Simulation summary

compound, case, method, remark, "solute segregation energy, referenced to a substitutional site in bulk CoSi (negative values favour segregation) [eV]"
Si substituting for Co at the coincidence interface of B20 CoSi(001) with bcc Ta(110), "substituting for Co 1.0 Å from the interface plane, one antisite atom per 1.15 nm², matched at 6:15 surface cells, rotated by 1°, Ta strained by 2.7% and -3.2%", r2SCAN meta-GGA, "not checked against measurements; an idealized interface, with no sites tried inside the Ta; r2SCAN probably overstates its magnetism; the host has moments that may be an artifact; the interface was relaxed in a higher electronic state", -1.46